Computed values

PBE predicts that TaNbN$_2$ (C2) (-1.2% uniaxial deformation along [100]) has a ΔE vs. the undeformed cell of 3.183 meV per atom and a stress along the uniaxial loading direction (positive for tension) of -7.491 GPa.